Simulation summary

wurtzite GaN (space group P63mc), Li on Ga's site next to P on N's site, charge +1, spin 1/2, about C1 symmetry, nucleus: Ga with 4 N at 1.92 to 2.00 Å, 3.03 Å from the atom with the most spin / DD-PBE0 on HSE06 geometries (remark: this charge is never the stable one; the isotropic part lacks core polarization) / ⁶⁹Ga isotropic hyperfine coupling: 11.7 MHz / anisotropic part (A∥ − a_iso)/2 of the ⁶⁹Ga hyperfine interaction: 1.28 MHz